Relaxed structures from a DFT study of a P vacancy near the interface of HfO2 on In-terminated InP(001)

They can include metastable forms and reference structures, such as a clean host or a free molecule. Learned potentials proposed many of the starting structures, and made any amorphous part.

A periodic cell (H4Hf80In96O182P79, net moment 1 μB), relaxed in HSE06:
441
Lattice="11.8136 11.8136 0 -11.8136 11.8136 0 -0.8021 0.7051 27.9106" pbc="T T T"
In -2.646 17.386 0.149
O 1.334 1.627 0.223
In -2.68 5.608 0.196
O 1.341 13.442 0.219
In -0.111 20.629 0.25
In -0.086 8.838 0.259
In -6.532 9.344 0.287
In 5.253 9.362 0.276
H -2.155 10.536 0.363
In 8.676 11.94 0.643
In -3.026 12.036 0.644
In -0.279 3.104 0.784
In -0.249 14.961 0.754
In -9.1 11.977 1.163
In 2.726 11.98 1.16
P -4.611 16.31 1.478
P 7.174 16.299 1.53
P 4.044 7.58 1.612
P -1.786 19.286 1.625
P 4.039 19.384 1.621
P 1.324 4.832 1.676
P -1.744 7.498 1.65
P 1.333 16.659 1.71
P -4.854 10.579 1.777
P 6.904 10.504 1.856
P -7.489 13.733 1.869
P 4.327 13.718 1.906
P 1.077 10.37 2.025
P 1.051 22.169 1.999
P 10 13.459 2.14
P -1.763 13.565 2.18
In 5.946 6.334 2.917
In 5.653 17.878 2.99
In 8.142 8.618 3.116
In -3.321 9.011 3.094
In 2.724 3.409 3.238
In -0.25 6.078 3.223
In -0.28 17.915 3.217
In 2.699 8.912 3.346
In -6.204 12.032 3.338
In 2.645 15.145 3.26
In 2.666 20.727 3.333
In 5.591 12.005 3.39
In 8.437 14.996 3.363
In -3.395 15.059 3.361
In 11.425 11.865 3.48
In -0.306 11.962 3.474
P 4.356 4.87 4.608
P -4.756 7.518 4.601
P 1.241 1.698 4.664
P -1.795 4.649 4.723
P 9.793 10.256 4.657
P -1.866 10.423 4.725
P -7.72 10.517 4.744
P 1.249 13.525 4.748
P 4.211 16.533 4.69
P 1.158 7.524 4.792
P 4.16 10.432 4.82
P -4.759 13.497 4.824
P 7.06 13.467 4.848
P -1.881 16.571 4.76
P 1.135 19.346 4.794
In -0.296 3.118 6.146
In -6.201 9.006 6.14
In -3.292 6.105 6.174
In 2.731 6.089 6.179
In -0.335 9.023 6.212
In 8.579 11.907 6.19
In -9.189 12.028 6.204
In -3.261 11.962 6.21
In 2.658 11.982 6.242
In -6.265 15.046 6.166
In -0.348 14.985 6.166
In 5.572 15.001 6.217
In 2.684 17.916 6.207
In -0.371 20.867 6.184
In 5.714 8.942 6.287
In -3.318 17.985 6.343
P 1.183 4.622 7.606
P 10.06 13.419 7.639
P -7.711 13.538 7.643
P 1.153 16.446 7.637
P -1.81 7.552 7.668
P 4.117 7.563 7.734
P -4.73 10.465 7.652
P 1.129 10.527 7.684
P 7.123 10.497 7.731
P -1.77 13.448 7.661
P 4.103 13.515 7.681
P -4.799 16.449 7.729
P 7.062 16.448 7.695
P -1.786 19.424 7.735
P 4.129 19.402 7.687
P 1.123 22.352 7.654
In -6.217 12.005 9.031
In 2.607 3.174 9.126
In -0.302 6.082 9.105
In 5.595 12.013 9.087
In -3.259 14.923 9.119
In 8.564 14.912 9.089
In 2.599 14.985 9.134
In 2.6 20.869 9.13
In 5.552 6.096 9.243
In -3.253 9.012 9.167
In 2.595 9.054 9.168
In -0.324 11.981 9.203
In -0.3 17.901 9.153
In 5.575 17.912 9.184
In -3.244 20.851 9.245
In -0.316 23.791 9.2
P -7.695 10.569 10.522
P -1.775 4.585 10.552
P -4.722 7.543 10.646
P 1.11 7.569 10.641
P 4.118 10.562 10.554
P -4.748 13.419 10.56
P 7.088 13.432 10.576
P -10.664 13.53 10.622
P 1.143 13.529 10.628
P -1.786 16.407 10.579
P 4.012 16.484 10.648
P 1.124 19.406 10.645
P 3.997 4.655 10.68
P -1.742 10.42 10.682
P -4.725 19.356 10.68
P -1.716 22.252 10.723
In 5.53 14.914 11.943
In -6.235 9.092 11.991
In 5.577 9.091 12.024
In -3.281 11.903 12.035
In -9.143 12.046 12
In 2.663 12.049 12.014
In -6.289 14.897 11.954
In -0.265 3.252 12.111
In -3.232 6.007 12.083
In 8.542 11.917 12.059
In -0.266 15.063 12.122
In -3.238 17.82 12.115
In 2.495 6.134 12.22
In 2.512 17.949 12.203
In -0.344 8.91 12.292
In -0.325 20.729 12.315
P -1.826 13.49 13.409
P 9.998 13.503 13.424
P -4.833 16.327 13.427
P 6.987 16.338 13.417
P -7.714 7.718 13.51
P 4.089 7.713 13.528
P 1.299 10.539 13.496
P -10.501 10.55 13.504
P -4.778 10.48 13.552
P 7.042 10.488 13.565
P -7.665 13.46 13.57
P 4.153 13.473 13.562
P -1.83 7.325 13.725
P -1.823 19.143 13.738
P 0.942 4.77 13.767
P 0.951 16.593 13.757
In -0.477 11.858 14.686
In -8.987 15.249 14.736
In 2.833 15.258 14.733
In -0.465 23.68 14.694
In -3.51 14.702 14.828
In 8.302 14.714 14.827
In -6.208 17.944 14.773
In 5.61 17.951 14.763
In -3.417 8.878 14.986
In -6.046 12.105 15.031
In 5.765 12.117 15.031
In -3.411 20.699 14.993
In -8.833 9.398 15.061
In 2.97 9.403 15.066
O -1.642 10.178 15.161
O -1.63 21.996 15.164
O 3.98 5.074 15.586
O 3.986 16.897 15.585
In -0.809 6.006 15.779
In -0.807 17.821 15.782
O -2.345 4.313 15.869
O -4.756 7.174 15.873
O -4.62 13.313 15.911
O 7.192 13.325 15.911
O -2.34 16.115 15.865
O -4.753 18.984 15.872
O -7.34 10.645 16
O 4.47 10.654 15.994
H 2.167 8.949 16.513
H 2.164 20.735 16.493
O -0.402 7.937 16.721
O -0.226 11.827 16.742
O -0.405 19.751 16.73
O -9.302 14.889 16.785
O 2.516 14.895 16.781
O -0.218 23.644 16.75
Hf -1.112 9.86 17.043
Hf -1.105 21.677 17.047
O 0.946 5.647 17.125
O -3.212 9.043 17.138
O 0.947 17.461 17.124
O -3.21 20.861 17.14
Hf 3.107 5.108 17.418
Hf 3.113 16.924 17.417
O -6.764 12.97 17.619
O 5.048 12.973 17.618
O -4.825 15.433 17.703
O 6.989 15.438 17.707
Hf -2.893 4.085 17.773
O 2.986 7.108 17.85
O -5.009 11.243 17.788
O 6.803 11.247 17.787
Hf -2.894 15.895 17.768
O -1.556 5.747 17.893
Hf -4.635 7.414 17.858
Hf -6.988 10.863 17.943
Hf 4.824 10.865 17.937
O -2.722 13.855 17.899
O 9.09 13.857 17.901
O -1.556 17.555 17.889
O 2.988 18.923 17.854
Hf -4.636 19.23 17.857
O -0.068 2.817 17.954
O -0.06 14.626 17.955
Hf -4.73 13.335 18.146
Hf 7.083 13.34 18.148
Hf 0.968 7.553 18.22
Hf -8.428 13.838 18.242
Hf 3.384 13.84 18.241
Hf 0.969 19.366 18.223
O -6.007 8.817 18.258
O 5.804 8.819 18.252
O 0.591 9.548 18.321
O -2.072 11.117 18.317
O 9.743 11.119 18.316
O -7.429 15.681 18.341
O 4.385 15.683 18.343
O 0.601 21.362 18.32
Hf -0.912 1.079 18.383
O -6.341 6.329 18.391
O -8.89 11.79 18.419
O 2.922 11.793 18.415
Hf -0.911 12.889 18.377
O -6.34 18.144 18.388
Hf 0.063 4.547 18.791
Hf 0.064 16.359 18.789
O -3.969 5.611 18.911
O -3.968 17.422 18.904
Hf -3.725 10.188 19.037
Hf 8.089 10.193 19.036
O 2.035 4.829 19.195
O 2.035 16.648 19.194
Hf -7.575 7.675 19.421
Hf 4.238 7.676 19.417
O -3.319 7.985 19.387
Hf -5.834 16.379 19.435
Hf 5.98 16.381 19.441
O -3.319 19.797 19.386
O -7.838 9.784 19.533
O 3.976 9.788 19.53
O -1.896 4.162 19.593
O -11.385 11.888 19.612
O 0.427 11.889 19.609
O -1.895 15.97 19.589
Hf -9.955 10.445 19.674
Hf 1.857 10.447 19.67
O -5.53 14.4 19.844
O 6.284 14.405 19.846
O -0.222 6.848 19.856
O 2.129 8.194 19.939
O -4.11 12.276 19.892
O 7.703 12.281 19.891
O -0.225 18.659 19.854
O 2.129 20.004 19.944
Hf -2.304 6.326 19.991
Hf -2.306 18.138 19.987
O -8.736 14.283 20.159
O 3.076 14.286 20.159
O -1.426 1.491 20.513
O 4.132 5.615 20.512
O -1.426 13.307 20.51
O 4.136 17.422 20.521
O -5.027 9.822 20.64
O 6.787 9.824 20.637
O -2.34 10.147 20.617
O -2.342 21.965 20.616
O -6.816 12.111 20.699
O 4.998 12.119 20.703
O 0.305 4.057 20.774
O 0.303 15.873 20.775
Hf 2.309 4.296 21.157
Hf 2.307 16.113 21.154
O 0.538 9.899 21.343
Hf -0.871 11.474 21.256
O 0.538 21.71 21.344
Hf -0.867 23.286 21.26
O -6.975 7.999 21.374
O 4.839 8.001 21.37
Hf -6.855 10.216 21.439
Hf 4.96 10.22 21.432
Hf -5.064 13.22 21.408
Hf 6.755 13.226 21.411
Hf -1.578 3.294 21.465
O -8.989 11.091 21.498
O 2.823 11.1 21.49
Hf -1.582 15.11 21.461
O -5.327 16.819 21.471
O 6.493 16.825 21.479
O -2.512 5.232 21.719
Hf 1 7.799 21.72
O -2.52 17.04 21.711
Hf 0.999 19.615 21.724
Hf -8.435 13.074 21.776
Hf 3.384 13.081 21.776
O -3.58 14.564 22.041
O 8.234 14.571 22.047
Hf -3.616 9.906 22.142
Hf 8.196 9.909 22.143
O -9.837 14.494 22.32
O 1.974 14.502 22.32
Hf -6.809 17.944 22.325
Hf 5.011 17.946 22.332
O 1.821 5.976 22.356
O 1.831 17.792 22.356
O -3.619 7.99 22.53
O -6.811 13.919 22.541
O 5.007 13.932 22.544
O -3.622 19.808 22.526
O -5.091 11.418 22.627
O 6.726 11.423 22.62
O -11.386 12.262 22.618
O 0.421 12.268 22.615
O -2.138 11.197 22.853
O 9.682 11.187 22.857
O -0.452 19.538 22.948
O -0.446 7.724 22.951
O 2.309 8.766 22.964
O 2.298 20.575 22.979
O -7.892 16.344 23.084
O 3.931 16.352 23.107
O -0.613 3.362 23.224
Hf -3.944 4.625 23.162
O -0.622 15.202 23.24
Hf -3.959 16.428 23.156
Hf -10.196 10.686 23.27
Hf 1.616 10.686 23.258
O -7.179 10.174 23.428
O 4.641 10.184 23.423
O 2.711 12.56 23.748
O -9.093 12.56 23.759
O -5.303 17.868 23.849
Hf 0.751 2.067 23.908
O -5.295 6.064 23.861
Hf 0.752 13.88 23.905
O 4.023 6.795 24.121
O 4.032 18.62 24.13
O -2.728 5.955 24.327
O -3.782 9.854 24.285
O 8.022 9.856 24.295
O -0.057 10.021 24.314
O -5.252 15.079 24.346
O -2.733 17.759 24.308
O -0.057 21.834 24.327
Hf 2.211 5.672 24.399
Hf -7.199 14.821 24.418
Hf 4.636 14.829 24.428
O 6.578 15.091 24.365
Hf 2.222 17.489 24.399
Hf -3.771 7.755 24.505
Hf -3.776 19.564 24.5
O -2.834 3.462 24.585
Hf -5.573 10.895 24.631
Hf 6.24 10.917 24.624
O -2.853 15.258 24.584
O 2.18 3.591 24.683
O 2.17 15.412 24.682
O -0.977 0.898 24.762
O 0.167 5.899 24.824
O -5.82 8.469 24.806
O 5.98 8.451 24.789
Hf -8.077 8.804 24.797
Hf 3.74 8.8 24.78
Hf -1.931 10.797 24.825
O -0.987 12.72 24.756
O 0.182 17.714 24.804
Hf -1.936 22.612 24.831
Hf -0.114 8.042 24.919
O -6.61 12.717 24.945
O 5.192 12.726 24.933
Hf -0.115 19.853 24.916
O -9.354 10.37 25.122
O 2.464 10.368 25.108
Hf -1.401 4.688 25.233
O 7.952 12.073 25.242
Hf -1.383 16.481 25.164
O 1.954 7.605 25.253
O -3.867 12.034 25.3
O 1.959 19.42 25.271
O -2.017 8.58 25.398
O -2.019 20.389 25.393
Hf -3.983 13.966 25.619
Hf 7.86 13.983 25.64
Hf -6.319 6.543 25.716
Hf -6.324 18.352 25.707
Hf -8.428 12.091 25.785
Hf 3.379 12.093 25.767
O -0.076 3.23 25.851
O -10.388 13.042 25.916
O 1.422 13.046 25.896
O -0.083 15.035 25.855
O -6.84 16.418 25.973
O 4.985 16.426 25.999
O -6.989 10.437 26.126
O 4.83 10.446 26.118
O -4.47 6.867 26.41
O -8.105 14.201 26.403
O 3.708 14.209 26.407
O -4.471 18.671 26.388
Hf -0.617 1.205 26.647
O -7.656 7.746 26.641
O 4.149 7.742 26.628
Hf -0.616 13.018 26.641
O 2.221 5.24 26.679
Hf -9.969 15.094 26.663
Hf 1.845 15.095 26.657
O 2.219 17.052 26.691
O -1.138 11.073 26.772
O -1.165 22.892 26.792
O -2.406 13.834 26.978
O 9.434 13.88 26.971
O 0.237 8.218 27.081
O -1.98 16.851 27.129
O 0.223 20.015 27.082
O -2.014 5.053 27.182
O 6.733 14.048 27.325
O -5.063 14.071 27.317
In 2.043 7.185 27.481
In 2.036 18.998 27.489
O 3.097 11.63 27.74
O -8.7 11.615 27.766
In -6.679 15.28 27.816
In 5.131 15.274 27.834
H 8.578 11.2 27.905

A periodic cell (H4Hf80In96O182P79, charge -1), relaxed in HSE06:
441
Lattice="11.8136 11.8136 0 -11.8136 11.8136 0 -0.8021 0.7051 27.9106" pbc="T T T"
H 9.421 10.504 0.036
In -2.643 17.378 0.141
O 1.331 1.637 0.219
In -2.683 5.614 0.21
O 1.339 13.45 0.216
In -0.094 20.634 0.247
In -0.071 8.853 0.281
In -6.529 9.366 0.304
In 5.238 9.377 0.28
H -2.093 10.577 0.451
In 8.691 11.959 0.638
In -3.01 12.067 0.672
In -0.261 3.119 0.816
In -0.236 14.98 0.778
In -9.102 11.989 1.173
In 2.726 11.988 1.172
P -4.608 16.301 1.453
P 7.17 16.302 1.535
P 4.026 7.589 1.591
P -1.761 19.28 1.59
P 4.041 19.394 1.622
P 1.339 4.847 1.691
P -1.739 7.506 1.658
P 1.324 16.678 1.749
P 6.899 10.546 1.816
P -4.844 10.596 1.781
P -7.491 13.745 1.866
P 4.331 13.712 1.932
P 1.049 22.179 2
P 1.091 10.375 2.054
P 10.009 13.469 2.147
P -1.763 13.605 2.211
In 5.996 6.391 2.848
In 8.112 8.591 2.98
In 5.648 17.882 2.999
In -3.314 9.024 3.102
In -0.242 6.09 3.237
In 2.75 3.433 3.258
In -6.198 12.053 3.344
In 2.635 15.139 3.28
In -0.332 17.904 3.261
In 2.656 20.731 3.338
In 2.741 8.927 3.376
In 5.582 11.968 3.424
In 8.434 14.994 3.371
In -3.384 15.126 3.395
In 11.412 11.857 3.498
In -0.3 11.986 3.486
P 4.39 4.905 4.599
P -4.755 7.526 4.603
P 9.769 10.237 4.638
P 1.243 1.703 4.66
P -1.793 4.652 4.725
P -1.862 10.437 4.729
P -7.72 10.526 4.739
P 4.209 16.536 4.697
P 1.173 7.531 4.798
P -4.76 13.524 4.824
P 1.246 13.534 4.786
P -2.003 16.706 4.842
P 1.12 19.357 4.797
P 4.273 10.327 4.891
P 7.063 13.459 4.851
In -0.293 3.118 6.149
In -6.204 9.015 6.139
In -0.41 15.055 6.15
In -3.29 6.109 6.175
In 2.759 6.103 6.19
In -0.327 9.03 6.21
In 2.709 11.936 6.221
In 8.57 11.88 6.199
In -9.192 12.033 6.206
In -3.266 11.982 6.205
In 5.574 14.997 6.216
In -6.251 15.082 6.188
In 2.672 17.926 6.204
In -0.409 20.856 6.2
In 5.967 8.682 6.303
In -3.651 18.307 6.294
P 1.19 4.626 7.601
P -4.731 10.476 7.649
P 10.058 13.414 7.634
P -7.712 13.547 7.638
P 1.143 16.456 7.635
P 1.115 22.353 7.648
P -1.807 7.558 7.665
P 1.14 10.529 7.681
P 7.117 10.484 7.744
P -1.776 13.466 7.657
P 4.107 13.508 7.677
P 7.064 16.449 7.694
P -4.787 16.471 7.742
P -1.815 19.403 7.732
P 4.125 19.409 7.685
P 4.13 7.569 7.753
In -6.219 12.016 9.028
In 2.606 3.176 9.128
In -0.295 6.085 9.1
In 5.603 12.002 9.078
In -3.271 14.946 9.109
In 8.565 14.908 9.084
In 2.592 14.982 9.113
In -0.324 17.914 9.137
In 2.59 20.873 9.126
In -3.253 9.02 9.159
In 2.608 9.05 9.161
In -0.32 11.994 9.182
In 5.571 17.915 9.176
In -3.214 20.868 9.248
In -0.315 23.793 9.2
In 5.534 6.069 9.255
P -1.775 4.588 10.548
P -7.698 10.573 10.518
P 1.148 1.72 10.626
P -4.723 7.547 10.639
P 1.11 7.573 10.641
P 4.119 10.565 10.558
P -4.747 13.423 10.56
P 7.086 13.433 10.574
P 1.143 13.533 10.625
P -1.787 16.409 10.582
P 4.007 16.482 10.637
P 1.119 19.404 10.641
P 3.981 4.645 10.707
P -1.738 10.429 10.67
P -4.724 19.358 10.669
P -1.704 22.264 10.744
In 5.527 14.916 11.932
In -6.237 9.095 11.984
In 5.581 9.086 12.013
In -3.282 11.906 12.026
In -9.144 12.047 11.999
In 2.662 12.05 12.008
In -6.289 14.89 11.958
In -0.269 3.255 12.111
In -3.233 6.011 12.075
In 8.54 11.924 12.059
In -0.268 15.067 12.116
In -3.245 17.828 12.104
In 2.486 6.137 12.226
In 2.509 17.95 12.192
In -0.346 8.914 12.279
In -0.319 20.728 12.316
P -1.825 13.489 13.407
P 9.996 13.507 13.43
P -4.832 16.327 13.427
P 6.984 16.341 13.41
P -7.715 7.719 13.506
P 4.088 7.715 13.528
P -4.776 10.479 13.547
P 1.297 10.541 13.494
P -10.497 10.551 13.509
P 7.04 10.487 13.563
P -7.667 13.456 13.579
P 4.153 13.476 13.559
P -1.831 7.328 13.72
P -1.824 19.141 13.738
P 0.933 4.77 13.777
P 0.953 16.594 13.756
In -0.478 11.857 14.683
In -8.99 15.248 14.736
In 2.834 15.26 14.729
In -0.464 23.681 14.692
In -3.51 14.7 14.822
In 8.294 14.717 14.824
In -6.209 17.944 14.767
In 5.609 17.954 14.756
In -3.418 8.877 14.982
In -6.043 12.102 15.028
In 5.765 12.116 15.023
In -3.41 20.699 14.988
In -8.831 9.398 15.06
In 2.969 9.404 15.062
O -1.645 10.179 15.163
O -1.631 21.998 15.165
O 3.979 5.073 15.587
O 3.99 16.897 15.586
In -0.805 6.003 15.77
In -0.805 17.82 15.774
O -2.35 4.315 15.866
O -4.757 7.174 15.873
O -4.618 13.311 15.913
O 7.186 13.327 15.912
O -2.337 16.11 15.864
O -4.755 18.982 15.873
O -7.336 10.642 16.004
O 4.469 10.658 15.994
H 2.172 8.952 16.515
H 2.173 20.73 16.496
O -0.4 7.936 16.718
O -0.227 11.825 16.742
O -0.403 19.751 16.729
O -9.302 14.888 16.789
O 2.518 14.895 16.78
O -0.217 23.642 16.751
Hf -1.114 9.857 17.042
Hf -1.106 21.676 17.045
O 0.949 5.647 17.126
O -3.211 9.041 17.138
O 0.95 17.461 17.123
O -3.21 20.86 17.139
Hf 3.109 5.107 17.418
Hf 3.115 16.923 17.415
O -6.761 12.968 17.622
O 5.048 12.973 17.625
O -4.823 15.431 17.703
O 6.989 15.437 17.708
Hf -2.892 4.084 17.77
O -5.007 11.241 17.789
O 6.803 11.247 17.787
Hf -2.892 15.894 17.765
O -1.554 5.745 17.889
O 2.988 7.107 17.85
Hf -4.633 7.413 17.856
Hf -6.986 10.863 17.944
Hf 4.824 10.866 17.935
O -2.719 13.853 17.9
O 9.09 13.855 17.9
O -1.554 17.553 17.885
O 2.991 18.92 17.854
Hf -4.635 19.229 17.854
O -0.07 2.816 17.951
O -0.053 14.622 17.958
Hf -4.727 13.333 18.146
Hf 7.083 13.34 18.147
Hf 0.969 7.553 18.218
Hf -8.425 13.837 18.244
Hf 3.382 13.84 18.242
Hf 0.972 19.365 18.22
O -6.004 8.816 18.26
O 5.806 8.819 18.252
O 0.59 9.547 18.322
O -2.071 11.114 18.319
O 9.742 11.119 18.316
O -7.426 15.68 18.341
O 4.386 15.682 18.345
O 0.602 21.362 18.319
Hf -0.912 1.077 18.381
O -6.339 6.329 18.391
O -8.888 11.789 18.419
O 2.92 11.792 18.414
Hf -0.909 12.886 18.377
O -6.338 18.143 18.389
Hf 0.065 4.546 18.789
Hf 0.066 16.358 18.787
O -3.966 5.61 18.908
O -3.966 17.422 18.901
Hf -3.724 10.186 19.038
Hf 8.089 10.191 19.035
O 2.037 4.825 19.195
O 2.037 16.645 19.194
Hf -7.573 7.673 19.421
Hf 4.238 7.675 19.417
O -3.317 7.983 19.387
Hf -5.831 16.377 19.433
Hf 5.981 16.381 19.441
O -3.318 19.796 19.385
O -7.837 9.782 19.533
O 3.975 9.788 19.529
O -1.895 4.161 19.59
O -11.383 11.888 19.611
O 0.427 11.888 19.61
O -1.893 15.969 19.585
Hf -9.954 10.444 19.673
Hf 1.857 10.445 19.671
O -5.528 14.399 19.844
O 6.285 14.405 19.848
O -0.223 18.658 19.85
O -0.221 6.846 19.853
O 2.129 8.193 19.939
O -4.109 12.274 19.893
O 7.702 12.28 19.892
O 2.131 20.003 19.942
Hf -2.302 6.323 19.988
Hf -2.304 18.137 19.984
O -8.734 14.281 20.16
O 3.076 14.285 20.16
O -1.427 1.487 20.51
O 4.13 5.618 20.511
O -1.427 13.305 20.51
O 4.138 17.422 20.52
O -5.027 9.821 20.642
O 6.787 9.824 20.637
O -2.341 10.144 20.619
O -2.341 21.964 20.616
O -6.816 12.109 20.698
O 4.997 12.118 20.704
O 0.305 4.056 20.772
O 0.303 15.874 20.774
Hf 2.309 4.295 21.158
Hf 2.308 16.112 21.154
O 0.536 9.898 21.342
Hf -0.873 11.473 21.258
O 0.54 21.708 21.34
Hf -0.865 23.284 21.259
O -6.974 7.998 21.374
O 4.84 8.001 21.369
Hf -6.855 10.214 21.441
Hf 4.959 10.219 21.433
Hf -5.064 13.218 21.409
Hf 6.753 13.226 21.412
Hf -1.579 3.291 21.461
O -8.987 11.089 21.498
O 2.821 11.099 21.489
Hf -1.582 15.109 21.459
O -5.327 16.815 21.468
O 6.496 16.826 21.478
O -2.51 5.231 21.717
Hf 1 7.797 21.721
O -2.521 17.038 21.707
Hf 1.002 19.614 21.723
Hf -8.434 13.072 21.777
Hf 3.383 13.08 21.778
O -3.579 14.562 22.041
O 8.235 14.569 22.049
Hf -3.619 9.905 22.145
Hf 8.197 9.91 22.143
O -9.837 14.492 22.319
O 1.972 14.5 22.319
Hf -6.809 17.942 22.323
Hf 5.013 17.943 22.333
O 1.817 5.973 22.357
O 1.832 17.791 22.356
O -3.624 7.989 22.532
O -6.81 13.917 22.541
O 5.006 13.93 22.544
O -3.619 19.808 22.523
O -5.092 11.418 22.629
O 6.726 11.422 22.621
O -11.383 12.258 22.616
O 0.418 12.266 22.617
O -2.14 11.195 22.855
O 9.683 11.188 22.855
O -0.45 19.536 22.945
O -0.446 7.724 22.951
O 2.308 8.764 22.962
O 2.3 20.574 22.977
O -7.892 16.341 23.078
O 3.932 16.35 23.104
O -0.614 3.348 23.212
Hf -3.939 4.626 23.163
O -0.624 15.197 23.235
Hf -3.957 16.425 23.157
Hf -10.193 10.684 23.271
Hf 1.614 10.684 23.258
O -7.177 10.168 23.431
O 4.639 10.184 23.421
O 2.71 12.559 23.746
O -9.092 12.557 23.759
O -5.301 17.867 23.843
Hf 0.749 2.066 23.907
O -5.293 6.061 23.861
Hf 0.749 13.88 23.908
O 4.021 6.795 24.116
O 4.036 18.617 24.128
O -2.726 5.957 24.33
O -3.787 9.853 24.285
O 8.025 9.855 24.294
O -0.059 10.02 24.315
O -5.25 15.074 24.344
O -2.731 17.756 24.304
O -0.055 21.832 24.322
Hf 2.207 5.674 24.404
Hf -7.2 14.823 24.419
Hf 4.636 14.828 24.432
O 6.579 15.092 24.358
Hf 2.223 17.488 24.399
Hf -3.774 7.754 24.508
Hf -3.773 19.563 24.497
O -2.832 3.467 24.591
Hf -5.576 10.893 24.636
Hf 6.239 10.912 24.625
O -2.854 15.257 24.588
O 2.179 3.593 24.68
O 2.176 15.411 24.681
O -0.976 0.897 24.76
O 0.161 5.9 24.829
O -5.82 8.465 24.813
O 5.983 8.453 24.783
Hf -8.076 8.799 24.804
Hf 3.739 8.798 24.783
Hf -1.934 10.796 24.83
O -0.992 12.718 24.76
O 0.183 17.712 24.801
Hf -1.933 22.611 24.83
Hf -0.119 8.043 24.923
O -6.61 12.713 24.945
O 5.193 12.728 24.934
Hf -0.11 19.851 24.916
O -9.352 10.368 25.123
O 2.461 10.366 25.106
O 7.949 12.068 25.247
Hf -1.383 16.48 25.169
Hf -1.408 4.695 25.257
O 1.951 7.607 25.255
O -3.867 12.027 25.307
O 1.963 19.415 25.265
O -2.022 8.581 25.393
O -2.015 20.386 25.387
Hf -3.983 13.959 25.622
Hf 7.855 13.982 25.634
Hf -6.317 6.536 25.719
Hf -6.323 18.351 25.703
O -0.076 3.229 25.841
Hf -8.43 12.091 25.788
Hf 3.375 12.093 25.766
O -0.08 15.028 25.841
O -10.388 13.043 25.917
O 1.419 13.044 25.893
O -6.846 16.417 25.959
O 4.98 16.42 25.997
O -6.992 10.434 26.133
O 4.822 10.445 26.114
O -4.468 6.859 26.413
O -8.104 14.203 26.398
O 3.706 14.207 26.409
O -4.466 18.667 26.376
Hf -0.619 1.21 26.648
O -7.658 7.731 26.64
O 4.153 7.735 26.617
Hf -0.619 13.019 26.645
O 2.213 5.242 26.675
Hf -9.968 15.094 26.662
Hf 1.843 15.093 26.658
O 2.21 17.05 26.697
O -1.14 11.072 26.776
O -1.156 22.893 26.784
O -2.41 13.832 26.982
O 9.427 13.875 26.964
O 0.222 8.223 27.078
O -1.966 16.846 27.127
O 0.238 20.022 27.072
O -2.009 5.058 27.2
O -5.064 14.062 27.313
O 6.736 14.063 27.316
In 2.029 7.189 27.486
In 2.04 18.997 27.497
O 3.081 11.64 27.734
O -8.702 11.627 27.77
In -6.671 15.284 27.816
In 5.126 15.269 27.847
